Simulation summary

AgInSeS (No. 9)
functional: r2SCAN+rVV10, quasi-harmonic to first order
r²SCAN linear thermal expansion coefficient α_c at 300 K: 1.5 10⁻⁶/K

Al2Si2O7 (No. 15)
functional: r2SCAN, quasi-harmonic to first order
r²SCAN linear thermal expansion coefficient α_c at 300 K: 2.4 10⁻⁶/K

Ga2SiO5 (Pnnm)
functional: r2SCAN, quasi-harmonic to first order
r²SCAN linear thermal expansion coefficient α_c at 300 K: -1.7 10⁻⁶/K